Relaxed structures from a DFT study of these cases:
- a Ga vacancy with added H near the interface of Al2O3 on GaN(0001)
- a Ga vacancy near the interface of Al2O3 on GaN(0001)

They can include metastable forms and reference structures, such as a clean host or a free molecule. Learned potentials proposed many of the starting structures, and made any amorphous part.

A periodic cell (Al52Ga74H5N75O79, charge +4), relaxed in r2SCAN:
285
Lattice="11.4785 0 0 -0.4415 11.47 0 -0.3313 -0.3754 23.6772" pbc="T T T"
N 7.884 5.498 0.049
N 8.764 2.459 0.101
N 2.541 4.011 0.098
N 0.818 10.093 0.052
N 6.56 0.18 0.243
N 0.356 1.7 0.197
N 10.973 4.794 0.162
N 4.77 6.267 0.177
N 6.989 8.559 0.167
N 3.934 9.369 0.226
N 1.704 7.074 0.274
N 10.069 7.84 0.291
N 9.181 10.905 0.268
Ga 5.181 1.49 0.685
Ga 2.176 2.2 0.713
Ga 7.376 3.739 0.671
Ga 8.32 0.739 0.844
Ga 10.49 3.012 0.778
Ga 4.331 4.476 0.757
Ga 1.248 5.258 0.817
Ga 9.592 6.022 0.816
Ga 6.574 6.757 0.776
Ga 3.504 7.578 0.832
Ga 0.359 8.369 0.846
Ga 5.698 9.84 0.841
Ga 2.567 10.634 0.756
Ga 10.987 11.351 0.791
Ga 8.712 9.099 0.88
N 5.195 1.471 2.679
N 2.119 2.231 2.688
N 10.506 2.998 2.734
N 7.403 3.753 2.679
N 4.317 4.518 2.724
N 6.538 6.815 2.741
N 2.551 10.653 2.725
N 10.962 11.408 2.744
N 8.295 0.723 2.78
N 1.24 5.294 2.761
N 9.619 6.051 2.782
N 3.449 7.591 2.776
N 0.361 8.362 2.797
N 8.736 9.122 2.825
N 5.659 9.886 2.782
Ga 3.44 0.969 3.342
Ga 5.647 3.245 3.331
Ga 7.838 5.524 3.349
Ga 6.517 0.217 3.369
Ga 0.361 1.73 3.356
Ga 8.729 2.513 3.368
Ga 2.559 4.005 3.359
Ga 10.954 4.775 3.371
Ga 4.773 6.301 3.359
Ga 1.687 7.073 3.39
Ga 10.067 7.839 3.397
Ga 6.959 8.597 3.395
Ga 3.878 9.39 3.372
Ga 0.804 10.156 3.393
Ga 9.187 10.927 3.381
N 6.514 0.228 5.336
N 3.418 0.987 5.316
N 0.342 1.743 5.333
N 8.729 2.518 5.344
N 5.636 3.272 5.305
N 2.536 4.035 5.33
N 10.946 4.788 5.339
N 7.832 5.559 5.318
N 4.764 6.338 5.328
N 3.858 9.409 5.341
N 9.177 10.947 5.349
N 1.671 7.089 5.359
N 10.062 7.864 5.417
N 6.949 8.635 5.359
N 0.782 10.175 5.36
Ga 5.178 1.499 5.937
Ga 7.39 3.781 5.946
Ga 4.309 4.549 5.919
Ga 9.596 6.027 5.901
Ga 3.444 7.616 5.943
Ga 0.392 8.395 5.939
Ga 8.702 9.181 5.915
Ga 11.377 -0.024 5.981
Ga 8.275 0.736 5.964
Ga 2.101 2.256 5.964
Ga 10.499 3.01 5.965
Ga 1.221 5.306 5.974
Ga 6.527 6.843 5.952
Ga 5.619 9.923 5.959
Ga 2.546 10.69 5.971
N 5.151 1.515 7.898
N 2.077 2.276 7.943
N 10.489 3.032 7.948
N 7.39 3.808 7.918
N 4.294 4.583 7.876
N 9.59 6.069 7.904
N 6.543 6.886 7.927
N 3.422 7.639 7.909
N 8.726 9.188 7.936
N 5.607 9.941 7.936
N -0.116 -0.015 7.971
N 8.27 0.725 7.95
N 1.19 5.338 7.968
N 0.364 8.42 7.988
N 2.512 10.7 7.954
Ga 10.046 7.872 8.108
Ga 6.472 0.272 8.548
Ga 8.71 2.521 8.52
Ga 5.6 3.297 8.486
Ga 2.552 4.059 8.531
Ga 7.829 5.587 8.549
Ga 4.76 6.362 8.483
Ga 6.951 8.688 8.524
Ga 3.834 9.422 8.537
Ga 3.404 1.015 8.575
Ga 0.327 1.763 8.597
Ga 10.896 4.816 8.567
Ga 1.687 7.115 8.553
Ga 0.766 10.223 8.597
Ga 9.172 10.958 8.604
N 5.566 3.316 10.425
N 4.795 6.389 10.415
N 6.415 0.328 10.518
N 3.358 1.026 10.548
N 8.697 2.541 10.479
N 2.566 4.083 10.5
N 7.806 5.588 10.542
N 1.789 7.05 10.54
N 10.259 7.713 10.536
N 6.94 8.763 10.491
N 3.769 9.446 10.513
N 0.312 1.767 10.595
N 10.849 4.818 10.579
O 0.785 10.428 10.591
N 9.21 10.989 10.605
Ga 7.298 3.753 11.032
H 1.191 7.759 10.95
Ga 10.438 2.975 11.144
Ga 4.34 4.637 11.074
Ga 1.203 5.292 11.067
Ga 6.503 6.923 11.076
Ga 3.535 7.639 11.136
Ga 5.526 10.015 11.069
Ga 8.182 0.816 11.161
Ga 5.075 1.613 11.191
Ga 2.088 2.334 11.173
N 10.826 8.362 11.226
Ga 2.542 10.743 11.217
Ga -0.13 0.062 11.383
Ga 8.389 9.522 11.42
Ga 9.415 5.638 11.515
H 8.204 0.557 12.683
O 6.605 7.364 12.838
O 7.248 3.388 12.853
O 4.72 4.791 12.92
O 1.001 5.121 12.871
O 3.896 7.529 12.932
O 5.394 9.993 12.919
O 4.657 1.999 12.981
O 1.754 2.564 12.985
O 9.077 8.875 12.955
O 10.304 3.037 13.071
O 9.013 6.046 13.242
O 2.568 10.856 13.159
O -0.007 0.027 13.43
O 0.216 7.869 13.631
Al 8.119 7.585 13.738
Al 5.55 3.339 13.769
Al 0.42 3.672 13.807
Al 8.616 2.883 13.909
Al 5.333 8.318 13.867
Al 4.005 6.062 13.951
Al 4.213 10.79 13.983
Al 0.828 6.362 14.12
Al 1.173 11.145 14.273
Al 2.825 2.486 14.409
Al 10.543 8.899 14.451
O 8.598 1.236 14.671
O 2.455 6.128 14.821
Al 10.176 0.383 14.87
O -0.349 5.163 14.89
O 6.973 8.517 14.886
O 4.129 3.587 15.033
O 4.308 9.382 15.03
O 5.232 0.562 15.1
Al 9.3 5.651 15.077
O 5.109 6.804 15.068
O 6.665 2.887 15.174
O 8.959 3.92 15.231
O 9.523 7.542 15.209
O 9.407 10.163 15.204
O 2.302 0.956 15.313
O 1.374 3.248 15.299
O 0.6 9.856 15.334
Al 6.945 1.087 15.533
O 7.508 5.829 15.731
Al 7.94 9.546 15.978
O 10.864 1.32 16.216
Al 6.49 7.225 16.195
Al 7.457 4.073 16.359
O 7.025 10.946 16.376
Al 1.051 1.984 16.59
Al 2.43 6.479 16.562
Al -0.141 4.987 16.686
Al 4.077 9.128 16.734
Al 4.651 0.863 16.783
Al 4.345 3.954 16.768
O 2.545 8.236 16.789
O 0.75 6.42 16.898
Al 0.981 9.172 16.948
O 9.715 5.736 17.04
O 6.284 1.431 17.244
Al 9.576 7.529 17.232
O 7.932 8.219 17.155
O 3.825 2.34 17.332
O 5.95 4.415 17.411
O 3.256 5.201 17.445
O 5.3 7.976 17.374
O 10.775 8.854 17.417
O 0.017 3.411 17.451
O 4.022 10.734 17.522
Al 9.912 2.283 17.658
O 8.626 3.558 17.723
Al 7.297 0.249 17.982
O 8.866 0.91 18.217
O 1.608 1.378 18.192
O 1.606 9.845 18.498
Al 9.089 5.032 18.701
Al 3.319 2.304 19.078
O 9.769 7.285 19.061
Al 5.096 7.642 19.112
Al 10.316 9.244 19.163
O 6.014 10.802 19.235
Al 1.588 -0.055 19.264
O 2.136 3.672 19.346
Al 5.905 4.597 19.259
O -0.567 10.964 19.3
O 10.612 2.111 19.357
Al 0.33 3.404 19.424
O 10.778 4.922 19.378
Al 2.947 5.303 19.41
O 4.674 5.976 19.443
O 1.716 6.637 19.45
O 3.79 8.809 19.425
O 8.724 10.076 19.355
Al 4.189 10.637 19.451
Al 9.92 0.448 19.594
O 3.481 0.571 19.636
O 4.814 3.243 19.699
O 7.588 5.099 19.674
Al 1.991 8.433 19.693
Al -0.157 6.641 19.823
O 6.534 8.062 19.948
Al 7.167 9.644 19.882
O 0.187 8.488 20.118
O 1.63 -0.298 21.155
O 9.306 0.625 21.311
O 6.763 2.093 21.315
O 0.532 3.573 21.323
O 3.06 5.115 21.319
O 4.05 10.604 21.367
O 3.397 2.274 21.537
O 5.84 4.767 21.511
O 10.803 6.276 21.548
O 2.096 8.642 21.506
Al 5.264 2.926 21.58
O 9.008 3.844 21.575
O 7.273 9.738 21.644
Al 3.206 0.441 21.71
Al 7.64 5.112 21.67
O 8.047 6.895 21.723
O 10.056 9.254 21.731
O 4.86 7.629 21.75
Al 0.514 9.573 21.784
Al 8.374 2.123 21.89
Al 2.239 3.63 21.895
Al 6.664 8.052 21.909
Al 10.636 4.5 21.972
Al 4.5 5.884 21.992
Al 9.658 7.511 22.133
Al 3.711 8.991 22.06
Al 8.794 10.484 22.118
H 6.257 -0.231 22.898
H 0.012 1.313 22.852
H 1.373 6.73 22.93
N 5.277 2.868 23.645
N 3.117 0.517 23.67

A periodic cell (Al52Ga74H5N75O79, charge +4), relaxed in r2SCAN:
285
Lattice="11.4785 0 0 -0.4415 11.47 0 -0.3313 -0.3754 23.6772" pbc="T T T"
N 7.881 5.498 0.046
N 8.76 2.458 0.099
N 2.541 4.009 0.093
N 0.815 10.093 0.053
N 6.557 0.178 0.237
N 0.353 1.698 0.193
N 10.969 4.793 0.153
N 4.769 6.265 0.174
N 6.985 8.556 0.166
N 3.929 9.367 0.222
N 1.7 7.072 0.27
N 10.065 7.839 0.293
N 9.177 10.903 0.27
Ga 5.18 1.489 0.679
Ga 2.173 2.2 0.705
Ga 7.373 3.739 0.666
Ga 8.315 0.739 0.84
Ga 10.486 3.012 0.77
Ga 4.329 4.474 0.752
Ga 1.244 5.254 0.808
Ga 9.589 6.018 0.81
Ga 6.572 6.754 0.773
Ga 3.502 7.574 0.824
Ga 0.356 8.367 0.843
Ga 5.695 9.838 0.835
Ga 2.565 10.633 0.752
Ga 10.984 11.35 0.789
Ga 8.707 9.096 0.877
N 5.196 1.469 2.673
N 2.119 2.228 2.68
N 10.503 2.996 2.727
N 7.402 3.751 2.675
N 4.316 4.514 2.719
N 6.536 6.812 2.739
N 2.551 10.651 2.724
N 10.96 11.406 2.744
N 8.291 0.721 2.776
N 1.237 5.288 2.752
N 9.616 6.046 2.775
N 3.449 7.586 2.766
N 0.359 8.359 2.797
N 8.732 9.119 2.821
N 5.659 9.884 2.776
Ga 3.441 0.971 3.333
Ga 0.361 1.733 3.345
Ga 5.646 3.243 3.328
Ga 7.836 5.521 3.346
Ga 6.515 0.214 3.366
Ga 8.728 2.511 3.363
Ga 2.559 4.003 3.353
Ga 10.951 4.772 3.366
Ga 4.771 6.296 3.355
Ga 1.69 7.065 3.377
Ga 10.061 7.833 3.385
Ga 6.955 8.592 3.392
Ga 3.88 9.383 3.36
Ga 0.805 10.153 3.386
Ga 9.182 10.924 3.37
N 6.513 0.223 5.335
N 3.423 0.991 5.308
N 0.344 1.747 5.322
N 8.731 2.513 5.339
N 5.636 3.27 5.302
N 2.537 4.028 5.322
N 10.943 4.784 5.334
N 7.83 5.555 5.316
N 4.76 6.334 5.322
N 1.676 7.076 5.34
N 3.864 9.399 5.329
N 9.173 10.943 5.34
N 10.055 7.856 5.407
N 6.949 8.629 5.356
N 0.785 10.171 5.368
Ga 11.366 -0.013 5.945
Ga 5.183 1.499 5.938
Ga 7.391 3.778 5.943
Ga 4.308 4.547 5.919
Ga 9.592 6.02 5.9
Ga 3.44 7.61 5.946
Ga 0.389 8.367 5.9
Ga 8.7 9.177 5.908
Ga 2.57 10.69 5.935
Ga 8.274 0.734 5.962
Ga 2.103 2.255 5.963
Ga 10.498 3.008 5.965
Ga 1.222 5.297 5.972
Ga 6.521 6.836 5.952
Ga 5.621 9.916 5.958
N 8.281 0.716 7.946
N 5.159 1.511 7.9
N 2.08 2.268 7.943
N 10.492 3.02 7.946
N 7.395 3.802 7.91
N 4.292 4.581 7.873
N 1.187 5.323 7.947
N 9.588 6.066 7.915
N 6.534 6.877 7.923
N 3.413 7.642 7.902
N 0.36 8.392 7.949
N 8.729 9.188 7.936
N 5.609 9.933 7.933
N 2.539 10.704 7.938
N -0.113 -0.009 7.958
Ga 10.041 7.867 8.094
Ga 0.778 10.197 8.344
Ga 6.482 0.261 8.543
Ga 8.711 2.516 8.523
Ga 5.605 3.302 8.485
Ga 2.549 4.059 8.538
Ga 4.744 6.363 8.495
Ga 6.951 8.675 8.518
Ga 3.411 1.021 8.578
Ga 0.335 1.765 8.608
Ga 10.902 4.808 8.569
Ga 7.82 5.582 8.556
Ga 1.686 7.093 8.6
Ga 3.842 9.408 8.551
Ga 9.181 10.954 8.608
N 5.578 3.326 10.418
N 4.759 6.406 10.425
N 6.436 0.304 10.505
N 8.698 2.523 10.476
N 2.565 4.066 10.502
N 7.795 5.587 10.536
N 1.708 7.055 10.515
N 6.968 8.743 10.478
N 3.784 9.447 10.526
N 3.369 1.035 10.552
N 0.321 1.764 10.614
N 10.847 4.798 10.563
N 9.241 10.966 10.612
O 0.808 10.454 10.817
N 10.283 7.622 10.854
Ga 7.313 3.76 11.039
Ga 1.205 5.328 11.037
Ga 10.432 2.998 11.135
Ga 4.333 4.641 11.067
Ga 6.477 6.914 11.073
Ga 3.407 7.632 11.137
N -0.208 8.118 11.056
H 0.588 9.523 11.062
Ga 5.566 9.988 11.073
Ga 8.188 0.794 11.166
Ga 5.121 1.614 11.167
Ga 2.1 2.345 11.199
Ga 2.667 10.786 11.288
Ga 8.494 9.417 11.352
Ga 11.273 0.157 11.496
Ga 9.435 5.72 11.463
H 8.254 0.585 12.689
O 0.992 5.124 12.848
O 6.599 7.384 12.828
O 7.259 3.4 12.859
O 4.703 4.766 12.925
O 3.886 7.535 12.921
O 5.393 10.01 12.918
O 4.779 1.918 12.958
O 1.766 2.569 13.018
O 9.109 8.882 12.96
O 10.307 3.024 13.069
O 9.008 6.06 13.221
O 2.583 10.898 13.207
O -0.026 0.066 13.47
O 0.228 7.911 13.62
Al 8.117 7.597 13.723
Al 5.551 3.313 13.761
Al 0.397 3.701 13.797
Al 8.622 2.891 13.904
Al 4 6.069 13.932
Al 5.32 8.33 13.854
Al 4.244 10.832 13.998
Al 0.831 6.387 14.073
Al 1.167 11.168 14.307
Al 10.522 8.907 14.436
Al 2.749 2.522 14.495
O 8.583 1.251 14.688
O 2.446 6.128 14.803
Al 10.149 0.394 14.913
O -0.354 5.196 14.862
O 6.97 8.525 14.879
O 4.112 3.554 15.037
O 4.315 9.403 15.028
O 5.225 0.582 15.143
Al 9.296 5.662 15.052
O 5.1 6.812 15.056
O 6.654 2.904 15.19
O 8.965 3.928 15.227
O 9.523 7.549 15.204
O 9.395 10.168 15.214
O 1.309 3.282 15.33
O 0.588 9.873 15.345
O 2.245 0.986 15.362
Al 6.938 1.112 15.558
O 7.507 5.838 15.722
Al 7.925 9.552 15.981
Al 6.482 7.23 16.182
O 10.831 1.326 16.258
Al 7.46 4.092 16.359
O 7.022 10.959 16.39
Al 2.427 6.477 16.546
Al 1.008 1.992 16.628
Al -0.138 4.98 16.654
Al 4.072 9.132 16.726
Al 4.654 0.871 16.82
Al 4.349 3.951 16.77
O 2.539 8.238 16.777
O 0.756 6.404 16.911
Al 0.976 9.17 16.947
O 9.722 5.737 17.021
Al 9.573 7.526 17.212
O 7.927 8.22 17.151
O 6.283 1.444 17.275
O 3.817 2.346 17.351
O 5.948 4.428 17.411
O 3.258 5.204 17.434
O 5.294 7.979 17.368
O 10.772 8.844 17.42
O -0.004 3.421 17.473
O 4.018 10.732 17.532
Al 9.885 2.305 17.691
O 8.616 3.586 17.734
Al 7.29 0.252 18
O 8.849 0.924 18.246
O 1.591 1.394 18.221
O 1.599 9.845 18.498
Al 9.093 5.081 18.702
O 9.752 7.249 19.047
Al 3.315 2.311 19.1
Al 5.09 7.641 19.105
Al 10.311 9.247 19.154
O 6.008 10.795 19.244
Al 1.583 -0.055 19.269
O 2.132 3.682 19.349
Al 5.907 4.602 19.256
O -0.573 10.964 19.299
O 10.603 2.115 19.377
Al 0.325 3.406 19.43
O 10.768 4.917 19.405
Al 2.942 5.309 19.405
O 4.67 5.976 19.442
O 3.782 8.803 19.429
O 8.72 10.071 19.351
O 1.711 6.638 19.454
Al 4.183 10.63 19.455
Al 9.918 0.451 19.603
O 3.478 0.567 19.636
O 4.818 3.246 19.703
O 7.584 5.112 19.678
Al 1.981 8.431 19.691
Al -0.161 6.636 19.821
O 6.527 8.057 19.947
Al 7.163 9.636 19.881
O 0.171 8.481 20.109
O 1.623 -0.298 21.157
O 9.303 0.621 21.318
O 6.76 2.086 21.315
O 0.531 3.568 21.327
O 3.057 5.118 21.318
O 4.043 10.601 21.368
O 3.39 2.273 21.525
O 5.838 4.767 21.513
O 2.083 8.642 21.503
Al 5.266 2.928 21.576
O 9.001 3.843 21.577
O 10.804 6.283 21.553
O 7.271 9.733 21.643
Al 3.202 0.439 21.706
Al 7.638 5.114 21.663
O 8.046 6.897 21.724
O 10.055 9.255 21.735
O 4.855 7.629 21.752
Al 0.505 9.573 21.784
Al 8.371 2.123 21.887
Al 2.237 3.633 21.891
Al 6.658 8.049 21.908
Al 10.631 4.502 21.959
Al 4.498 5.883 21.989
Al 9.656 7.511 22.135
Al 3.702 8.986 22.055
Al 8.789 10.481 22.121
H 0.007 1.31 22.849
H 6.254 -0.232 22.893
H 1.365 6.729 22.927
N 5.274 2.867 23.641
N 3.114 0.517 23.666

A periodic cell (Al52Ga74H5N75O79, charge +4), relaxed in r2SCAN:
285
Lattice="11.4785 0 0 -0.4415 11.47 0 -0.3313 -0.3754 23.6772" pbc="T T T"
N 7.89 5.489 0.05
N 0.827 10.078 0.045
N 8.764 2.457 0.111
N 2.544 4.005 0.092
N 0.362 1.695 0.187
N 10.978 4.787 0.154
N 4.779 6.267 0.165
N 7.01 8.552 0.173
N 6.57 0.183 0.259
N 1.718 7.069 0.261
N 10.077 7.836 0.291
N 3.974 9.38 0.251
N 9.183 10.894 0.257
Ga 5.191 1.493 0.7
Ga 2.181 2.196 0.712
Ga 7.375 3.736 0.687
Ga 10.495 3.008 0.781
Ga 4.333 4.477 0.755
Ga 1.253 5.253 0.815
Ga 9.597 6.01 0.823
Ga 6.58 6.752 0.782
Ga 3.518 7.58 0.826
Ga 0.369 8.349 0.847
Ga 2.597 10.637 0.775
Ga 10.987 11.35 0.778
Ga 8.328 0.74 0.861
Ga 8.723 9.092 0.894
Ga 5.733 9.841 0.875
N 5.193 1.473 2.683
N 2.118 2.229 2.68
N 10.504 2.999 2.729
N 7.399 3.754 2.682
N 4.312 4.519 2.715
N 6.535 6.815 2.742
N 2.55 10.654 2.724
N 10.96 11.405 2.728
N 8.297 0.722 2.786
N 1.235 5.295 2.752
N 9.616 6.051 2.774
N 3.446 7.593 2.763
N 0.36 8.361 2.783
N 8.736 9.121 2.825
N 5.666 9.887 2.8
Ga 3.436 0.972 3.35
Ga 5.64 3.25 3.338
Ga 6.515 0.223 3.378
Ga 0.358 1.729 3.352
Ga 8.728 2.517 3.372
Ga 2.554 4.007 3.357
Ga 10.95 4.777 3.376
Ga 7.837 5.525 3.356
Ga 4.765 6.301 3.358
Ga 1.685 7.074 3.39
Ga 10.068 7.837 3.4
Ga 6.963 8.593 3.411
Ga 3.877 9.387 3.375
Ga 0.801 10.152 3.392
Ga 9.188 10.923 3.391
N 6.5 0.236 5.334
N 3.406 0.991 5.315
N 0.331 1.749 5.32
N 8.717 2.523 5.338
N 5.621 3.278 5.304
N 2.522 4.039 5.319
N 10.928 4.797 5.334
N 7.825 5.563 5.318
N 4.742 6.34 5.315
N 1.653 7.095 5.343
N 3.843 9.412 5.332
N 0.772 10.174 5.347
N 10.052 7.867 5.392
N 6.941 8.637 5.367
N 9.166 10.946 5.353
Ga 5.164 1.505 5.943
Ga 7.377 3.786 5.946
Ga 4.29 4.555 5.922
Ga 9.587 6.049 5.915
Ga 6.503 6.838 5.942
Ga 3.42 7.62 5.946
Ga 8.704 9.172 5.928
Ga 11.374 -0.019 5.97
Ga 8.26 0.742 5.958
Ga 2.088 2.264 5.963
Ga 10.487 3.017 5.959
Ga 1.207 5.315 5.973
Ga 0.371 8.394 5.951
Ga 5.601 9.93 5.952
Ga 2.532 10.691 5.972
N 11.358 -0.002 7.948
N 8.241 0.739 7.936
N 5.133 1.522 7.9
N 2.061 2.286 7.935
N 10.466 3.04 7.934
N 7.366 3.813 7.912
N 4.268 4.588 7.873
N 1.163 5.344 7.941
N 9.568 6.091 7.917
N 6.5 6.872 7.902
N 3.388 7.649 7.894
N 8.706 9.189 7.948
N 5.575 9.955 7.92
N 2.492 10.709 7.95
N 0.341 8.433 7.963
Ga 10.041 7.885 8.212
Ga 8.69 2.533 8.514
Ga 5.574 3.307 8.489
Ga 2.519 4.079 8.533
Ga 7.799 5.596 8.535
Ga 4.71 6.373 8.49
Ga 6.899 8.673 8.464
Ga 3.805 9.419 8.539
Ga 9.163 10.989 8.546
Ga 6.448 0.276 8.552
Ga 3.382 1.023 8.572
Ga 0.31 1.776 8.582
Ga 10.881 4.826 8.556
Ga 1.653 7.122 8.607
Ga 0.748 10.22 8.592
N 5.539 3.325 10.431
N 4.723 6.41 10.416
N 6.872 8.721 10.415
N 6.394 0.324 10.533
N 3.334 1.032 10.546
N 8.674 2.546 10.47
N 2.527 4.089 10.496
N 7.768 5.603 10.518
N 1.676 7.081 10.512
N 3.745 9.444 10.509
N 9.206 11.021 10.548
N 0.285 1.788 10.576
N 10.825 4.828 10.556
N 10.309 7.984 10.593
O 0.756 10.456 10.577
Ga 7.278 3.763 11.017
Ga 1.18 5.365 11.044
Ga 2.06 2.351 11.149
Ga 10.418 3.001 11.127
Ga 4.294 4.653 11.059
Ga 6.431 6.908 11.063
Ga 3.367 7.639 11.136
Ga 8.436 9.434 11.075
Ga 5.503 9.995 11.057
Ga 8.167 0.814 11.152
Ga 5.039 1.625 11.198
N -0.267 8.156 11.242
Ga 2.519 10.737 11.194
Ga -0.137 0.087 11.355
Ga 9.399 5.67 11.449
H 8.249 0.598 12.674
O 7.242 3.4 12.844
O 6.571 7.328 12.829
O 8.809 8.971 12.812
O 4.702 4.799 12.908
O 0.946 5.164 12.866
O 3.847 7.509 12.93
O 5.383 9.958 12.905
O 4.59 2.058 12.997
O 1.746 2.6 12.964
O 10.304 3.054 13.063
O 2.573 10.873 13.137
O 9.017 6.072 13.178
O 0.02 0.115 13.418
H 9.071 9.683 13.434
Al 8.088 7.566 13.72
Al 5.556 3.371 13.754
Al 0.423 3.687 13.785
Al 5.299 8.289 13.835
Al 8.625 2.894 13.888
Al 3.975 6.048 13.952
O 0.296 7.956 13.988
Al 4.203 10.754 13.96
Al 0.84 6.372 14.14
Al 2.878 2.536 14.342
Al 1.21 11.234 14.252
O 8.632 1.245 14.664
Al 10.225 0.401 14.813
O -0.368 5.222 14.935
O 2.444 6.077 14.863
O 6.944 8.503 14.88
O 5.256 0.533 15.048
O 4.156 3.63 15.042
Al 9.283 5.685 15.036
O 4.285 9.355 15.015
O 5.088 6.791 15.063
O 9.388 7.539 15.124
Al 10.782 8.82 15.102
O 9.428 10.133 15.072
O 6.678 2.873 15.151
O 8.966 3.948 15.205
O 2.396 1.031 15.286
O 1.37 3.267 15.278
Al 6.956 1.071 15.49
O 0.744 10.09 15.483
O 7.492 5.809 15.726
Al 7.956 9.51 15.939
O 10.907 1.282 16.192
Al 6.475 7.203 16.164
Al 7.465 4.054 16.327
O 7.066 10.93 16.325
Al 1.101 1.975 16.552
Al 2.434 6.409 16.603
Al 4.626 0.843 16.716
Al -0.18 4.956 16.708
Al 4.096 9.092 16.714
Al 4.381 3.934 16.778
O 2.574 8.178 16.823
O -0.543 8.585 16.905
Al 1.116 9.215 16.987
O 9.679 5.75 17.148
O 0.832 6.219 17.131
O 6.272 1.391 17.195
O 7.972 8.254 17.178
O 3.829 2.323 17.325
O 5.988 4.382 17.421
Al 9.575 7.535 17.357
O 5.335 7.968 17.368
O -0.004 3.369 17.452
O 3.335 5.186 17.49
O 3.974 10.715 17.479
Al 9.958 2.202 17.608
O 8.637 3.45 17.663
Al 7.307 0.229 17.927
O 8.889 0.859 18.176
O 1.582 1.323 18.17
O 1.587 9.8 18.581
Al 9.078 4.829 18.693
Al 3.334 2.296 19.066
O 9.947 7.543 19.114
Al 5.131 7.639 19.105
O 5.981 10.824 19.181
Al 1.566 -0.071 19.292
O 2.132 3.651 19.333
Al 5.915 4.587 19.259
O 10.603 2.089 19.353
Al 0.324 3.391 19.411
O 10.746 4.921 19.404
Al 2.973 5.28 19.412
O 3.827 8.812 19.407
O 8.656 10.13 19.436
Al 4.174 10.645 19.412
O -0.594 10.907 19.403
O 4.705 5.982 19.472
O 1.749 6.641 19.539
Al 9.887 0.444 19.605
O 3.474 0.57 19.628
O 4.809 3.247 19.693
O 7.613 5.054 19.661
Al 10.203 9.256 19.742
Al 2.057 8.416 19.765
Al -0.099 6.634 19.85
O 6.571 8.07 19.937
Al 7.085 9.692 19.91
O 0.284 8.524 20.354
O 1.686 -0.3 21.18
O 9.278 0.632 21.325
O 6.761 2.094 21.313
O 0.539 3.56 21.311
O 3.083 5.089 21.314
O 4.103 10.632 21.353
O 3.417 2.273 21.541
O 5.853 4.755 21.506
O 10.797 6.258 21.549
Al 5.266 2.928 21.589
O 9.01 3.826 21.574
O 2.258 8.631 21.558
O 9.845 9.197 21.607
Al 3.257 0.453 21.714
Al 7.642 5.085 21.691
O 8.038 6.864 21.712
O 7.14 9.784 21.673
O 4.908 7.625 21.754
Al 8.362 2.121 21.908
Al 2.246 3.619 21.895
Al 6.682 8.043 21.917
Al 0.741 9.565 21.855
Al 10.64 4.481 21.967
Al 4.515 5.882 21.98
Al 3.841 9.029 22.1
Al 8.687 10.496 22.123
Al 9.638 7.464 22.15
H 0.013 1.312 22.842
H 6.265 -0.235 22.916
H 1.389 6.717 22.918
N 5.282 2.868 23.647
N 3.132 0.514 23.67
